{"formula": "TiMnSb", "sg": "P4/nmm", "case": "(001) surface, 18.1 Å film", "xc": "WC", "WF [eV]": 3.6}
{"formula": "(010) Ge3HfPd3Sc2 surface", "sg": "Amm2, No. 38", "case": "t_film = 5.8 Å", "xc": "r²SCAN+D3(BJ)", "WF [eV]": 3.5}
{"formula": "(10-11) AuBi4Pd2 surface", "sg": "R-3m, No. 166", "case": "t_film = 11.8 Å", "xc": "DFT-LDA", "WF [eV]": 4.2}
{"formula": "(100) Ni3Si surface", "sg": "I4/mmm, No. 139", "case": "t_film = 5.2 Å", "xc": "DFT-LDA", "WF [eV]": 4.9}
{"formula": "(110) Heusler InPd2Ti surface", "case": "t_film = 9.0 Å", "xc": "HISS+SOC", "WF [eV]": 4.2}
{"formula": "(101) CuSr2 surface", "sg": "I4/mcm, No. 140", "case": "t_film = 10.3 Å", "xc": "DFT (PBEsol)", "remark": "doubtful: the cells may differ in a second way, such as a distortion that only some of them made, so their differences needn't come from the stated change", "WF [eV]": 2.6}
{"formula": "BaCa2Au2", "sg": "I4/mmm", "case": "(100) surface, 4.8 Å film", "xc": "hybrid DFT (HSE06)", "WF [eV]": 2.3}
{"formula": "AlZnZr2", "case": "(010) film, ≈8-Å-thick layer with the outermost Al substituted by Sn, indices in the ordered crystal's lattice basis", "xc": "optPBE-vdW", "WF [eV]": 3.6}
{"formula": "(101) Fe2NiPt3 surface", "sg": "P4/mmm, No. 123", "case": "t_film = 10.4 Å", "xc": "HISS", "WF [eV]": 4.5}
{"formula": "RhCo", "sg": "C2/m", "case": "(001) surface, 12.9 Å film", "xc": "DFT (PBEsol)", "WF [eV]": 4.8}
{"formula": "(010) La2NiSn4 surface", "sg": "Amm2, No. 38", "case": "t_film = 9.0 Å", "xc": "hybrid DFT (HSE06)", "WF [eV]": 3.9}
{"formula": "(001) Co4Ge6Zr surface", "sg": "I-42m, No. 121", "case": "t_film = 8.5 Å", "xc": "DFT-LDA", "WF [eV]": 5.0}
{"formula": "(100) AgCa2In surface", "sg": "Pmma, No. 51", "case": "t_film = 10.5 Å", "xc": "MS1", "WF [eV]": 3.1}
{"formula": "(10-10) Cu3Ga2Mg surface", "sg": "P63/mmc, No. 194", "case": "t_film = 10.8 Å", "xc": "DFT (PBEsol)", "WF [eV]": 4.6}
{"formula": "InPt5", "case": "(010) film, ~8 Å slab cut parallel to the {110} planes of the cubic parent structure", "xc": "DFT (PBEsol)", "WF [eV]": 5.3}
{"formula": "TiW4", "sg": "I4/m", "case": "(100) surface, 10.6 Å film", "xc": "hybrid DFT (HSE06)", "WF [eV]": 4.4}